## 2H-WSSe (P6_3mc), +2% equibiaxial strain in (0001), other strain components zero
r²SCAN results
remark: doubtful
electron effective mass m*: 0.54 m_0